With HSE06-D3(BJ)//r2SCAN+rVV10, we obtain for the etch step (*Si)GeI3 → *SiI + GeI2(g) (GeI2 leaving) on Si(111), with one H on each top Si atom (1.15 nm² cell) (remark: its k-points omit Γ, so the gap may be too wide) a slab LUMO energy vs. vacuum after reaction, with any gas-phase product removed of -3.63 eV.
Calculations on the etch step (*Ge)2(*GeCl)GeCl + HF(g) → (*Ge)2(*GeCl)GeF + HCl(g) (HF replacing Cl) on (2×1) Ge(100) with one chlorine atom chemisorbed on each atom of the surface dimers (in-plane cell area of 1.28 nm²) with HSE06-D3(BJ)//r2SCAN+rVV10 (remark: its k-points omit Γ, so the gap may be too wide) yield a slab LUMO energy vs. vacuum after reaction, with any gas-phase product removed of -5.07 eV.
Calculations on the reaction SiH3* + H* → SiH2* + H2(g) (elimination from an adsorbed fragment; the group's H leaves with the other site's H, and its Si atom bonds to that site) at two neighbouring top atoms (Si-SiH3 and Si-H) on 4H-SiC(0001) with all other surface sites terminated by H (simulation cell of area 0.98 nm²) with HSE06-D3(BJ)//r2SCAN+rVV10 (remark: its k-points omit Γ, so the gap may be too wide) yield an E$_{LUMO}$ of the reacted slab vs. vacuum (any gas-phase product removed) of -2.80 eV.
With HSE06-D3(BJ)//r2SCAN+rVV10, we obtain for the reaction O-SiH2(NEt2)* + NH2 → O-SiH2(NEtCHMe)* + NH3 (hydrogen abstraction by a radical; following O-H* + SiH2(NEt2)2 → O-SiH2(NEt2)* + HNEt2; the grafted Si is bonded to one O of the surface) on α-cristobalite SiO2(101) with 4.9 single silanols per nm² (1.63 nm² cell) an E$_{LUMO}$ of the reacted slab vs. vacuum (any gas-phase product removed) of -1.20 eV.
Calculations on the etch step (*N)2(*NH)Si(OH) + HCl(g) → (*N)2(*NH)SiCl + H2O(g) (HCl replacing OH) on β-Si3N4(0001) with 6.0 OH and 6.0 NH per nm² (1.50 nm² cell) with HSE06-D3(BJ)//r2SCAN+rVV10 (remark: one edge is a state of the slab's back; the surface is metastable, as it has a lower form) yield a slab LUMO energy vs. vacuum after reaction, with any gas-phase product removed of -2.20 eV.